DFT results

Within r²SCAN, SrYPb6 (space group Fm-3m, no. 225) (remark: doubtful) is found to have a mixing enthalpy with respect to Pm-3m YPb3 and Pm-3m SrPb3 of 1.587 meV per atom.